PBEsol gives CoNiGa2Ge in P3m1 a heat of formation of -0.36 eV/atom.